Relaxed structures from a DFT study of Ta substituting for Si at the coincidence interface of Si-terminated CoSi2(111) with β-Si3N4(0001)

They can include metastable forms and reference structures, such as a clean host or a free molecule. Learned potentials proposed many of the starting structures, and made any amorphous part.

A periodic cell (Co20N32Si63Ta), relaxed in r2SCAN with the first 26 atoms held:
116
Lattice="7.5171 0 0 -3.7586 6.51 0 3.7586 -2.17 27.2728" pbc="T T T"
Si 3.755 2.171 0.519
Si 0.167 2.176 0.615
Si -1.964 5.275 0.615
Si 1.785 5.571 0.615
Si 9.728 -1.459 23.218
Si 5.142 -1.187 23.218
Si 7.67 2.648 23.218
N -0.004 4.341 23.22
N 2.367 0.247 23.263
N 6.115 1.931 23.263
N 2.783 4.335 23.263
N 8.937 -1.884 24.659
N 5.17 -0.29 24.659
N 8.434 2.176 24.659
Si 2.268 1.125 24.775
Si 5.404 1.406 24.775
N 3.755 2.171 24.774
Si 3.593 3.982 24.775
Si 9.295 -1.256 26.278
Si 5.535 -0.913 26.278
Si 7.711 2.172 26.278
Si 3.755 2.171 26.638
Co 7.246 -2.151 27.038
Co 9.51 0.845 27.038
Co 5.784 1.308 27.038
Co -0.004 4.341 27.212
Si 3.698 0.015 2.098
Si 5.637 3.2 2.097
Si 1.91 3.288 2.099
Si 7.505 -0.003 2.191
Co 0.039 2.176 2.858
Co 3.75 2.169 2.859
Co -1.908 5.377 2.858
Co 1.838 5.46 2.863
Si 1.887 1.06 3.633
Si 5.643 1.11 3.639
Si -0.011 4.339 3.621
Si 3.721 4.337 3.637
Si -0.01 2.165 5.159
Si 3.744 2.164 5.158
Si -1.901 5.415 5.156
Si 1.863 5.427 5.162
Co 1.865 1.072 5.913
Co 5.624 1.083 5.922
Co -0.023 4.339 5.907
Co 3.744 4.336 5.922
Si 3.74 -0.006 6.671
Si 7.5 -0.005 6.694
Si 1.858 3.249 6.651
Si 5.623 3.247 6.683
Si 1.831 1.092 8.198
Si 5.614 1.05 8.209
Si -0.038 4.33 8.196
Si 3.754 4.33 8.21
Co 1.844 3.286 8.927
Co 3.702 -0.019 8.972
Co 7.498 -0.013 9.004
Co 5.646 3.216 8.989
Si 3.728 2.168 9.631
Si 0.009 2.137 9.768
Si -1.928 5.384 9.759
Si 1.855 5.453 9.754
Si 1.891 3.264 11.135
Si 3.592 -0.085 11.23
Si 7.535 -0.012 11.337
Si 5.665 3.139 11.267
Co 3.743 2.071 11.893
Co 5.552 -0.914 12.12
Co 0.206 2.127 12.119
Co 5.56 5.253 12.093
Si 0.012 4.302 12.527
Si 2.014 0.931 12.895
Si 5.668 1.255 12.889
Ta 3.565 4.205 12.892
Si 0.124 2.493 14.396
N -0.032 4.32 14.389
Si 5.844 5.099 14.435
Si 1.458 5.355 14.443
N 2.338 0.28 14.531
N 6.054 1.854 14.524
N 2.768 4.283 14.679
N 5.125 -0.26 15.942
N 0.942 2.149 15.916
Si 2.351 1.173 15.974
Si 5.283 1.442 15.982
N 3.742 2.152 16.016
N 5.144 4.571 15.963
Si 3.597 3.841 16.064
Si 5.128 -1.167 17.413
N 2.344 0.219 17.424
N 6.131 1.915 17.417
Si 0.176 2.624 17.39
N -0.005 4.327 17.388
Si 5.948 5.021 17.417
N 2.768 4.353 17.478
N 5.141 -0.221 18.867
Si 2.378 1.141 18.882
Si 5.325 1.488 18.884
N 0.983 2.147 18.854
N 3.752 2.166 18.905
Si 3.557 3.867 18.919
N 5.13 4.563 18.876
Si 9.703 -1.495 20.327
Si 5.127 -1.146 20.325
N 2.357 0.216 20.343
N 6.144 1.933 20.34
Si 7.714 2.634 20.315
N -0.001 4.336 20.316
N 2.761 4.357 20.362
N 5.153 -0.224 21.782
Si 2.376 1.158 21.8
Si 5.321 1.483 21.8
N 0.978 2.153 21.778
N 3.755 2.17 21.816
Si 3.57 3.869 21.81
N 5.132 4.579 21.784

A periodic cell (Co20N32Si63Ta), relaxed in r2SCAN with the first 26 atoms held:
116
Lattice="7.5171 0 0 -3.7586 6.51 0 3.7586 -2.17 27.2728" pbc="T T T"
Si 3.755 2.171 0.519
Si 0.167 2.176 0.615
Si -1.964 5.275 0.615
Si 1.785 5.571 0.615
Si 9.728 -1.459 23.218
Si 5.142 -1.187 23.218
Si 7.67 2.648 23.218
N -0.004 4.341 23.22
N 2.367 0.247 23.263
N 6.115 1.931 23.263
N 2.783 4.335 23.263
N 8.937 -1.884 24.659
N 5.17 -0.29 24.659
N 8.434 2.176 24.659
Si 2.268 1.125 24.775
Si 5.404 1.406 24.775
N 3.755 2.171 24.774
Si 3.593 3.982 24.775
Si 9.295 -1.256 26.278
Si 5.535 -0.913 26.278
Si 7.711 2.172 26.278
Si 3.755 2.171 26.638
Co 7.246 -2.151 27.038
Co 9.51 0.845 27.038
Co 5.784 1.308 27.038
Co -0.004 4.341 27.212
Si 3.701 0.014 2.1
Si 5.644 3.204 2.101
Si 1.913 3.29 2.102
Si 7.511 -0.001 2.192
Co 0.044 2.182 2.865
Co 3.755 2.169 2.854
Co -1.9 5.378 2.867
Co 1.841 5.461 2.867
Si 1.892 1.062 3.636
Si 5.649 1.111 3.636
Si -0.004 4.342 3.645
Si 3.727 4.34 3.636
Si -0.005 2.17 5.17
Si 3.75 2.167 5.151
Si -1.886 5.418 5.17
Si 1.867 5.424 5.171
Co 1.877 1.088 5.916
Co 5.622 1.085 5.915
Co -0.008 4.337 5.948
Co 3.752 4.329 5.915
Si 3.745 0.004 6.694
Si 7.509 -0.002 6.678
Si 5.628 3.244 6.694
Si 1.88 3.254 6.696
Si 5.61 1.05 8.206
Si 1.852 1.112 8.206
Si -0.01 4.333 8.231
Si 3.784 4.336 8.208
Co 3.686 -0.018 9.002
Co 7.508 -0.003 8.978
Co 5.67 3.202 9.003
Co 1.892 3.312 9.003
Si 3.75 2.166 9.694
Si 0.066 2.172 9.769
Si -1.921 5.354 9.769
Si 1.831 5.484 9.768
Si 3.561 -0.03 11.276
Si 5.747 3.099 11.277
Si 1.945 3.43 11.276
Ta 7.511 -0.003 11.377
Co 3.749 2.165 11.955
Co 5.47 -0.85 12.178
Co 0.281 2.187 12.178
Co 5.505 5.163 12.178
Si -0.007 4.337 12.6
Si 2.024 0.935 12.943
Si 5.68 1.287 12.941
Si 3.548 4.277 12.941
Si 5.229 -1.137 14.445
Si 0.152 2.54 14.445
Si 5.876 5.098 14.445
N -0.006 4.337 14.483
N 2.359 0.281 14.553
N 6.082 1.903 14.552
N 2.816 4.318 14.553
N 5.153 -0.24 15.944
N 0.967 2.159 15.944
N 5.138 4.585 15.944
Si 2.371 1.181 15.989
Si 5.298 1.465 15.989
N 3.753 2.168 15.991
Si 3.588 3.858 15.989
Si 5.131 -1.156 17.406
N 2.356 0.222 17.429
N 6.138 1.932 17.428
Si 0.185 2.637 17.405
N -0.005 4.339 17.392
N 2.766 4.352 17.429
Si 5.943 5.024 17.406
N 5.151 -0.217 18.865
Si 2.382 1.144 18.886
Si 5.328 1.494 18.886
N 0.988 2.153 18.864
N 3.753 2.169 18.895
Si 3.551 3.87 18.887
N 5.122 4.572 18.865
Si 9.697 -1.494 20.321
Si 5.127 -1.145 20.321
N 2.358 0.217 20.344
N 6.143 1.937 20.344
Si 7.714 2.638 20.32
N -0.004 4.34 20.314
N 2.761 4.355 20.344
N 5.156 -0.226 21.781
Si 2.376 1.158 21.8
Si 5.321 1.483 21.801
N 0.978 2.154 21.781
N 3.754 2.17 21.814
Si 3.567 3.87 21.801
N 5.129 4.582 21.781

A periodic cell (Co20N32Si63Ta), relaxed in r2SCAN with the first 26 atoms held:
116
Lattice="7.5171 0 0 -3.7586 6.51 0 3.7586 -2.17 27.2728" pbc="T T T"
Si 3.755 2.171 0.519
Si 0.167 2.176 0.615
Si -1.964 5.275 0.615
Si 1.785 5.571 0.615
Si 9.728 -1.459 23.218
Si 5.142 -1.187 23.218
Si 7.67 2.648 23.218
N -0.004 4.341 23.22
N 2.367 0.247 23.263
N 6.115 1.931 23.263
N 2.783 4.335 23.263
N 8.937 -1.884 24.659
N 5.17 -0.29 24.659
N 8.434 2.176 24.659
Si 2.268 1.125 24.775
Si 5.404 1.406 24.775
N 3.755 2.171 24.774
Si 3.593 3.982 24.775
Si 9.295 -1.256 26.278
Si 5.535 -0.913 26.278
Si 7.711 2.172 26.278
Si 3.755 2.171 26.638
Co 7.246 -2.151 27.038
Co 9.51 0.845 27.038
Co 5.784 1.308 27.038
Co -0.004 4.341 27.212
Si 3.69 0.017 2.095
Si 5.634 3.2 2.097
Si 1.907 3.289 2.099
Si 7.5 0.001 2.191
Co 0.035 2.178 2.862
Co 3.745 2.169 2.864
Co -1.916 5.381 2.859
Co 1.832 5.464 2.859
Si 1.88 1.065 3.643
Si 5.634 1.112 3.637
Si -0.02 4.343 3.616
Si 3.713 4.34 3.63
Si -0.025 2.165 5.165
Si 3.73 2.166 5.167
Si -1.914 5.426 5.159
Si 1.846 5.429 5.155
Co 1.85 1.086 5.933
Co 5.61 1.076 5.923
Co -0.034 4.342 5.896
Co 3.726 4.343 5.907
Si 3.724 -0.005 6.68
Si 7.486 -0.003 6.701
Si 1.844 3.269 6.665
Si 5.607 3.253 6.663
Si 1.817 1.132 8.213
Si 5.584 1.056 8.213
Si -0.074 4.339 8.194
Si 3.747 4.353 8.199
Co 3.654 -0.022 8.983
Co 7.5 0 9.017
Co 5.607 3.205 8.965
Co 1.832 3.344 8.952
Si 3.658 2.162 9.667
Si 0.031 2.163 9.764
Si -1.954 5.372 9.791
Si 1.832 5.519 9.766
Si 1.886 3.487 11.192
Si 3.551 0.014 11.263
Ta 5.546 3.072 11.346
Si 7.51 0.011 11.378
Co 3.46 2.164 11.964
Co 5.51 -0.834 12.124
Co 0.319 2.165 12.175
Co 5.489 5.244 12.178
Si 0.003 4.371 12.562
Si 3.537 4.322 12.877
Si 1.937 0.836 13
Si 5.731 1.194 13.02
Si 5.259 -1.115 14.429
Si 0.198 2.535 14.439
N 0.022 4.348 14.429
Si 5.892 5.104 14.443
N 2.865 4.367 14.526
N 2.366 0.273 14.602
N 6.156 1.846 14.598
N 5.148 -0.246 15.947
N 5.174 4.566 15.938
Si 2.397 1.198 16.014
Si 5.325 1.455 16.014
N 1.009 2.198 15.954
N 3.784 2.176 15.979
Si 3.612 3.868 15.97
Si 5.146 -1.159 17.406
N 2.365 0.227 17.441
N 6.163 1.923 17.445
Si 0.205 2.643 17.413
N 0.008 4.341 17.398
N 2.789 4.358 17.416
Si 5.959 5.027 17.407
N 5.161 -0.22 18.865
Si 2.393 1.146 18.898
Si 5.341 1.491 18.895
N 1.005 2.16 18.873
N 3.767 2.169 18.892
Si 3.564 3.871 18.881
N 5.133 4.574 18.863
Si 9.703 -1.493 20.322
Si 5.135 -1.147 20.321
N 2.365 0.217 20.35
N 6.152 1.936 20.35
Si 7.721 2.64 20.325
N 0.001 4.341 20.316
N 2.769 4.354 20.339
N 5.161 -0.227 21.78
Si 2.38 1.159 21.805
Si 5.324 1.482 21.803
N 0.984 2.156 21.784
N 3.758 2.171 21.813
Si 3.569 3.871 21.8
N 5.131 4.582 21.78

A periodic cell (Co20N32Si63Ta), relaxed in r2SCAN with the first 26 atoms held:
116
Lattice="7.5171 0 0 -3.7586 6.51 0 3.7586 -2.17 27.2728" pbc="T T T"
Si 3.755 2.171 0.519
Si 0.167 2.176 0.615
Si -1.964 5.275 0.615
Si 1.785 5.571 0.615
Si 9.728 -1.459 23.218
Si 5.142 -1.187 23.218
Si 7.67 2.648 23.218
N -0.004 4.341 23.22
N 2.367 0.247 23.263
N 6.115 1.931 23.263
N 2.783 4.335 23.263
N 8.937 -1.884 24.659
N 5.17 -0.29 24.659
N 8.434 2.176 24.659
Si 2.268 1.125 24.775
Si 5.404 1.406 24.775
N 3.755 2.171 24.774
Si 3.593 3.982 24.775
Si 9.295 -1.256 26.278
Si 5.535 -0.913 26.278
Si 7.711 2.172 26.278
Si 3.755 2.171 26.638
Co 7.246 -2.151 27.038
Co 9.51 0.845 27.038
Co 5.784 1.308 27.038
Co -0.004 4.341 27.212
Si 3.702 0.013 2.104
Si 5.645 3.203 2.105
Si 1.914 3.289 2.106
Si 7.511 -0.002 2.198
Co 0.045 2.176 2.869
Co 3.756 2.168 2.863
Co -1.903 5.378 2.871
Co 1.845 5.463 2.872
Si -0.003 4.34 3.642
Si 1.895 1.061 3.656
Si 5.648 1.113 3.656
Si 3.726 4.336 3.657
Si 0.006 2.163 5.174
Si 3.756 2.167 5.162
Si -1.89 5.418 5.173
Si 1.876 5.432 5.174
Co -0.004 4.337 5.937
Co 1.89 1.084 5.952
Co 5.627 1.093 5.952
Co 3.75 4.324 5.953
Si 3.756 0.009 6.73
Si 7.513 -0.002 6.681
Si 1.885 3.245 6.731
Si 5.624 3.247 6.732
Si -0.002 4.337 8.129
Si 1.904 1.108 8.236
Si 5.599 1.094 8.236
Si 3.766 4.3 8.237
Co 7.515 -0.001 8.959
Co 3.738 -0.02 9.084
Co 5.661 3.245 9.085
Co 1.872 3.278 9.084
Si 0.015 2.018 9.727
Si -2.019 5.485 9.727
Si 2.001 5.509 9.724
Si 3.757 2.168 9.813
Ta 0 4.34 10.73
Si 7.514 -0.002 11.389
Si 3.615 0.144 11.493
Si 5.58 3.062 11.492
Si 2.071 3.295 11.495
Co 5.584 -0.891 12.109
Co 0.192 2.112 12.111
Co 3.759 2.168 12.131
Co 5.488 5.284 12.111
Si 1.884 0.934 12.973
Si 5.761 1.166 12.973
Si 3.621 4.407 12.971
Si 0.136 2.611 14.413
Si -1.57 5.084 14.413
Si 1.424 5.325 14.414
N 2.319 0.291 14.544
N 6.102 1.865 14.544
N -0.003 4.34 14.467
N 2.846 4.355 14.543
N 5.129 -0.255 15.919
N 0.968 2.193 15.919
N 5.169 4.573 15.919
Si 2.357 1.197 15.98
Si 5.297 1.446 15.979
N 3.755 2.171 15.968
Si 3.612 3.869 15.979
Si 5.132 -1.158 17.391
N 2.346 0.23 17.416
N 6.141 1.921 17.416
Si 0.184 2.642 17.391
N -0.003 4.34 17.421
N 2.779 4.362 17.415
Si 5.949 5.027 17.391
N 5.153 -0.218 18.856
Si 2.38 1.146 18.877
Si 5.33 1.492 18.877
N 0.988 2.154 18.856
N 3.755 2.171 18.886
Si 3.555 3.874 18.877
N 5.125 4.575 18.856
Si 9.698 -1.492 20.313
Si 5.128 -1.145 20.314
N 2.359 0.219 20.338
N 6.143 1.938 20.338
Si 7.714 2.639 20.313
N -0.003 4.341 20.321
N 2.763 4.355 20.338
N 5.159 -0.226 21.779
Si 2.376 1.158 21.796
Si 5.322 1.483 21.796
N 0.977 2.154 21.779
N 3.755 2.171 21.814
Si 3.568 3.872 21.796
N 5.129 4.585 21.779

A slab (Co20N32Si63Ta), relaxed in r2SCAN with the first 26 atoms held:
116
Lattice="7.5171 0 0 -3.7586 6.51 0 0 0 38.84" pbc="T T F"
Si 0.153 2.648 15.513
N -0.004 4.341 15.516
Si -1.548 5.051 15.513
Si 1.383 5.323 15.513
N 2.367 0.247 15.559
N 6.115 1.93 15.559
N 2.783 4.335 15.559
N 0.917 2.176 16.954
N -2.339 4.626 16.954
N 1.41 6.22 16.954
Si 2.268 1.125 17.071
Si 5.404 1.406 17.071
N 3.755 2.171 17.07
Si 3.593 3.981 17.071
Si 0.194 2.171 18.574
Si -1.982 5.254 18.574
Si 1.775 5.597 18.574
Si 3.755 2.171 18.934
Co 1.993 0.845 19.334
Co 5.784 1.308 19.334
Co 3.487 4.359 19.334
Co -0.004 4.341 19.508
Si 7.513 0.001 20.088
Si 3.926 0.006 20.184
Si 1.795 3.105 20.184
Si 5.544 3.401 20.184
N -0.004 4.341 6.495
N 2.315 0.265 6.723
N 6.125 1.877 6.723
N 2.823 4.37 6.723
Si -0.03 2.67 6.976
Si -1.438 5.198 6.976
Si 1.455 5.154 6.976
Si 2.368 1.163 8.143
Si 5.32 1.474 8.143
Si 3.575 3.875 8.143
N 3.755 2.171 8.184
N 1.012 2.252 8.242
N -2.321 4.505 8.242
N 1.296 6.265 8.242
N 2.314 0.242 9.671
N 6.145 1.888 9.671
Si 0.178 2.627 9.722
N -0.004 4.341 9.677
N 2.804 4.383 9.671
Si -1.579 5.04 9.722
Si 1.389 5.355 9.722
Si 2.382 1.146 11.142
Si 5.329 1.494 11.142
N 3.755 2.171 11.146
Si 3.554 3.872 11.142
N 0.991 2.162 11.163
N -2.389 4.569 11.163
N 1.386 6.292 11.163
N 2.36 0.224 12.618
N 6.138 1.936 12.618
Si 0.192 2.638 12.617
N -0.004 4.341 12.607
N 2.766 4.352 12.618
Si -1.577 5.023 12.617
Si 1.373 5.362 12.617
Si 2.376 1.156 14.086
Si 5.323 1.484 14.086
N 0.975 2.151 14.074
N 3.755 2.171 14.098
Si 3.565 3.872 14.086
N -2.389 4.587 14.074
N 1.403 6.284 14.074
Si 1.886 1.033 21.672
Si 5.674 1.134 21.676
Si 3.699 4.362 21.676
Si -0.009 4.348 21.768
Co 3.804 0.017 22.445
Co 7.512 0.007 22.441
Co 1.853 3.205 22.439
Co 5.598 3.306 22.453
Si -0.038 2.172 23.235
Si 3.752 2.175 23.228
Si 1.89 5.4 23.205
Si -1.872 5.46 23.236
Si -0.002 0.012 24.751
Si 3.754 0.012 24.753
Si 1.865 3.248 24.75
Si 5.623 3.272 24.768
Co -0.016 2.177 25.53
Co 3.747 2.178 25.532
Co -1.884 5.443 25.532
Co 1.878 5.428 25.476
Si 1.867 1.097 26.313
Si 5.628 1.081 26.312
Si 0.002 4.354 26.317
Si 3.745 4.355 26.314
Si 0.011 2.166 27.826
Si 3.719 2.166 27.831
Si 1.869 5.441 27.757
Si -1.891 5.469 27.826
Co 1.866 1.096 28.628
Co 5.622 1.051 28.629
Co 0.032 4.374 28.63
Co 3.704 4.371 28.628
Si 3.739 0.011 29.444
Si 7.509 0.011 29.441
Si 1.867 3.254 29.448
Ta 5.627 3.27 29.468
Si 1.865 1.096 30.933
Si 5.623 1.053 30.999
Si 0.027 4.372 31.002
Si 3.705 4.372 31.001
Co -0.008 0.016 31.742
Co 3.738 0.017 31.745
Co 1.866 3.258 31.748
Co 5.624 3.267 31.829
Si -0.016 2.184 32.418
Si 3.747 2.184 32.417
Si -1.894 5.438 32.416
Si 1.866 5.441 32.437

A slab (Co20N32Si63Ta), relaxed in r2SCAN with the first 26 atoms held:
116
Lattice="7.5171 0 0 -3.7586 6.51 0 0 0 38.84" pbc="T T F"
Si 0.153 2.648 15.513
N -0.004 4.341 15.516
Si -1.548 5.051 15.513
Si 1.383 5.323 15.513
N 2.367 0.247 15.559
N 6.115 1.93 15.559
N 2.783 4.335 15.559
N 0.917 2.176 16.954
N -2.339 4.626 16.954
N 1.41 6.22 16.954
Si 2.268 1.125 17.071
Si 5.404 1.406 17.071
N 3.755 2.171 17.07
Si 3.593 3.981 17.071
Si 0.194 2.171 18.574
Si -1.982 5.254 18.574
Si 1.775 5.597 18.574
Si 3.755 2.171 18.934
Co 1.993 0.845 19.334
Co 5.784 1.308 19.334
Co 3.487 4.359 19.334
Co -0.004 4.341 19.508
Si 7.513 0.001 20.088
Si 3.926 0.006 20.184
Si 1.795 3.105 20.184
Si 5.544 3.401 20.184
N -0.004 4.341 6.495
N 2.316 0.265 6.723
N 6.125 1.878 6.723
N 2.824 4.37 6.723
Si -0.029 2.67 6.977
Si -1.438 5.198 6.977
Si 1.456 5.154 6.977
Si 2.369 1.163 8.143
Si 5.32 1.474 8.143
Si 3.575 3.875 8.143
N 3.755 2.171 8.185
N 1.012 2.252 8.243
N -2.321 4.505 8.243
N 1.297 6.265 8.243
N 2.315 0.241 9.672
N 6.146 1.888 9.672
Si 0.178 2.627 9.723
N -0.004 4.341 9.677
N 2.804 4.382 9.672
Si -1.579 5.04 9.723
Si 1.389 5.355 9.723
Si 2.382 1.146 11.143
Si 5.329 1.494 11.143
N 3.755 2.171 11.147
Si 3.554 3.872 11.143
N 0.991 2.161 11.164
N -2.389 4.569 11.164
N 1.386 6.292 11.164
N 2.36 0.224 12.618
N 6.138 1.936 12.618
Si 0.191 2.637 12.617
N -0.004 4.341 12.608
N 2.766 4.352 12.618
Si -1.576 5.023 12.617
Si 1.374 5.361 12.617
Si 2.376 1.156 14.086
Si 5.322 1.484 14.086
N 0.975 2.151 14.074
N 3.755 2.171 14.098
Si 3.565 3.872 14.086
N -2.389 4.587 14.074
N 1.403 6.284 14.074
Si 1.886 1.032 21.675
Si 5.677 1.134 21.672
Si 3.698 4.363 21.672
Si -0.005 4.348 21.766
Co 3.809 0.015 22.446
Co 7.51 0.005 22.445
Co 1.854 3.209 22.443
Co 5.6 3.305 22.445
Si -0.037 2.173 23.224
Si 3.754 2.176 23.217
Si 1.893 5.403 23.226
Si -1.87 5.461 23.225
Si -0.008 0.014 24.76
Si 3.764 0.014 24.76
Si -1.891 3.278 24.755
Si 1.868 3.261 24.759
Co -0.014 2.183 25.509
Co 3.75 2.184 25.51
Co 1.878 5.432 25.518
Co -1.882 5.451 25.51
Si 1.87 1.105 26.306
Si 5.631 1.1 26.294
Si -0.011 4.353 26.298
Si 3.761 4.355 26.294
Si -0.005 2.19 27.817
Si 3.745 2.19 27.821
Si 1.874 5.448 27.812
Si -1.884 5.452 27.817
Co 1.871 1.108 28.627
Co 5.628 1.105 28.593
Co -0.005 4.362 28.595
Co 3.754 4.36 28.593
Si 3.766 0.011 29.391
Si 7.494 0.012 29.389
Si -1.884 3.274 29.4
Si 1.873 3.294 29.391
Si 5.631 1.103 30.892
Si 0.003 4.37 30.896
Si 3.744 4.37 30.894
Ta 1.871 1.106 31.087
Co -1.885 3.281 31.71
Co 1.875 3.343 31.75
Co 0.053 6.503 31.749
Co 3.69 6.501 31.748
Si -0.085 2.243 32.4
Si 3.832 2.242 32.397
Si -1.885 5.358 32.404
Si 1.87 5.443 32.505

A slab (Co20N32Si63Ta), relaxed in r2SCAN with the first 26 atoms held:
116
Lattice="7.5171 0 0 -3.7586 6.51 0 0 0 38.84" pbc="T T F"
Si 0.153 2.648 15.513
N -0.004 4.341 15.516
Si -1.548 5.051 15.513
Si 1.383 5.323 15.513
N 2.367 0.247 15.559
N 6.115 1.93 15.559
N 2.783 4.335 15.559
N 0.917 2.176 16.954
N -2.339 4.626 16.954
N 1.41 6.22 16.954
Si 2.268 1.125 17.071
Si 5.404 1.406 17.071
N 3.755 2.171 17.07
Si 3.593 3.981 17.071
Si 0.194 2.171 18.574
Si -1.982 5.254 18.574
Si 1.775 5.597 18.574
Si 3.755 2.171 18.934
Co 1.993 0.845 19.334
Co 5.784 1.308 19.334
Co 3.487 4.359 19.334
Co -0.004 4.341 19.508
Si 7.513 0.001 20.088
Si 3.926 0.006 20.184
Si 1.795 3.105 20.184
Si 5.544 3.401 20.184
N -0.004 4.341 6.496
N 2.316 0.265 6.725
N 6.125 1.877 6.725
N 2.824 4.37 6.725
Si -0.029 2.67 6.978
Si -1.438 5.198 6.978
Si 1.456 5.154 6.978
Si 2.369 1.163 8.145
Si 5.32 1.474 8.145
Si 3.575 3.875 8.145
N 3.755 2.171 8.187
N 1.012 2.252 8.244
N -2.32 4.505 8.244
N 1.297 6.265 8.244
N 2.315 0.241 9.673
N 6.146 1.888 9.673
Si 0.178 2.627 9.723
N -0.004 4.341 9.679
N 2.804 4.383 9.673
Si -1.579 5.04 9.724
Si 1.389 5.355 9.723
Si 2.382 1.146 11.143
Si 5.329 1.494 11.143
N 3.755 2.171 11.148
Si 3.554 3.872 11.143
N 0.991 2.161 11.164
N -2.388 4.569 11.164
N 1.386 6.292 11.164
N 2.36 0.224 12.619
N 6.138 1.936 12.619
Si 0.192 2.638 12.618
N -0.004 4.341 12.608
N 2.766 4.352 12.619
Si -1.576 5.023 12.618
Si 1.374 5.361 12.618
Si 2.377 1.156 14.087
Si 5.322 1.484 14.087
N 0.976 2.151 14.074
N 3.755 2.171 14.099
Si 3.565 3.872 14.087
N -2.389 4.587 14.074
N 1.403 6.284 14.074
Si 1.886 1.033 21.674
Si 5.676 1.132 21.671
Si 3.699 4.363 21.672
Si -0.004 4.348 21.768
Co 3.808 0.014 22.447
Co 7.512 0.006 22.446
Co 1.855 3.208 22.444
Co 5.601 3.304 22.446
Si -0.037 2.171 23.23
Si 3.755 2.175 23.218
Si 1.894 5.401 23.225
Si -1.87 5.459 23.227
Si -0.006 0.009 24.757
Si 3.762 0.01 24.76
Si 1.87 3.256 24.756
Si 5.626 3.274 24.757
Co -0.014 2.18 25.522
Co 3.753 2.18 25.517
Co -1.882 5.443 25.518
Co 1.879 5.427 25.516
Si 1.872 1.099 26.293
Si 5.63 1.089 26.292
Si -0.005 4.353 26.294
Si 3.757 4.352 26.291
Si -0.009 2.188 27.828
Si 3.752 2.183 27.821
Si -1.879 5.449 27.819
Si 1.87 5.445 27.817
Co 1.872 1.105 28.596
Co 5.629 1.101 28.596
Co -0.006 4.357 28.596
Co 3.756 4.355 28.591
Si -0.006 0.022 29.368
Si 3.75 0.015 29.383
Si -1.878 3.266 29.369
Si 1.868 3.27 29.368
Si 1.869 1.107 30.887
Si 5.635 1.107 30.887
Si -0.006 4.357 30.888
Si 3.752 4.361 30.89
Co -0.007 0.041 31.684
Co 3.751 0.02 31.664
Co -1.869 3.266 31.683
Co 1.856 3.266 31.683
Si 3.752 2.212 32.315
Si -1.907 5.433 32.313
Si 1.893 5.433 32.313
Ta -0.007 2.19 32.612

A slab (Co20N32Si63Ta), relaxed in r2SCAN with the first 26 atoms held:
116
Lattice="7.5171 0 0 -3.7586 6.51 0 0 0 38.84" pbc="T T F"
Si 0.153 2.648 15.513
N -0.004 4.341 15.516
Si -1.548 5.051 15.513
Si 1.383 5.323 15.513
N 2.367 0.247 15.559
N 6.115 1.93 15.559
N 2.783 4.335 15.559
N 0.917 2.176 16.954
N -2.339 4.626 16.954
N 1.41 6.22 16.954
Si 2.268 1.125 17.071
Si 5.404 1.406 17.071
N 3.755 2.171 17.07
Si 3.593 3.981 17.071
Si 0.194 2.171 18.574
Si -1.982 5.254 18.574
Si 1.775 5.597 18.574
Si 3.755 2.171 18.934
Co 1.993 0.845 19.334
Co 5.784 1.308 19.334
Co 3.487 4.359 19.334
Co -0.004 4.341 19.508
Si 7.513 0.001 20.088
Si 3.926 0.006 20.184
Si 1.795 3.105 20.184
Si 5.544 3.401 20.184
Ta 3.608 6.283 6.083
N -0.087 4.398 6.505
Si -1.77 5.039 6.637
Si 1.275 5.52 6.676
N 1.799 0.249 6.84
N 6.498 1.613 6.836
N 2.811 4.681 6.891
Si 0.05 2.85 7.114
N 3.762 2.162 7.993
Si 2.337 1.178 8.17
Si 5.338 1.448 8.169
Si 3.579 3.87 8.203
N -2.296 4.405 8.236
N 1.126 2.422 8.327
N 1.163 6.305 8.27
N 2.281 0.25 9.655
N 6.172 1.887 9.664
N -0.019 4.357 9.722
N 2.796 4.399 9.678
Si -1.591 5.032 9.676
Si 1.362 5.371 9.691
Si 0.195 2.67 9.776
Si 2.382 1.144 11.143
Si 5.333 1.489 11.142
N 3.758 2.176 11.091
Si 3.557 3.888 11.146
N -2.39 4.584 11.15
N 0.997 2.163 11.193
N 1.391 6.292 11.158
N 2.371 0.227 12.613
N 6.133 1.942 12.616
Si 0.189 2.642 12.636
N -0.003 4.342 12.614
N 2.766 4.349 12.618
Si -1.576 5.025 12.608
Si 1.374 5.363 12.613
Si 2.379 1.155 14.089
Si 5.322 1.484 14.089
N 0.975 2.146 14.079
N 3.755 2.173 14.086
Si 3.567 3.875 14.089
N -2.389 4.593 14.068
N 1.406 6.284 14.071
Si 1.888 1.033 21.673
Si 5.675 1.132 21.672
Si 3.699 4.363 21.671
Si -0.005 4.348 21.768
Co 3.808 0.015 22.447
Co 7.512 0.003 22.443
Co 1.856 3.21 22.443
Co 5.598 3.305 22.446
Si -0.037 2.172 23.226
Si 3.754 2.175 23.223
Si 1.892 5.403 23.227
Si -1.869 5.46 23.228
Si -0.006 0.012 24.754
Si 3.762 0.013 24.758
Si -1.89 3.274 24.755
Si 1.867 3.257 24.753
Co -0.015 2.182 25.512
Co 3.752 2.187 25.523
Co -1.884 5.444 25.521
Co 1.881 5.427 25.519
Si 1.867 1.103 26.283
Si 5.634 1.094 26.282
Si -0.006 4.35 26.287
Si 3.757 4.356 26.306
Si -0.01 2.189 27.81
Si 3.75 2.199 27.823
Si -1.893 5.443 27.821
Si 1.879 5.44 27.818
Co 1.882 1.1 28.584
Co 5.616 1.096 28.583
Co -0.007 4.371 28.588
Co 3.753 4.36 28.631
Si -0.008 0.028 29.357
Si 3.749 0.019 29.408
Si -1.879 3.268 29.357
Si 1.866 3.27 29.357
Si 1.868 1.113 30.867
Si 5.631 1.111 30.867
Si -0.008 4.362 30.874
Si 3.75 4.366 30.927
Co -0.009 0.051 31.634
Co -1.866 3.267 31.632
Co 1.85 3.267 31.633
Co 3.749 0.027 31.713
Si 3.751 2.21 32.258
Si -1.9 5.441 32.261
Si 1.883 5.443 32.263
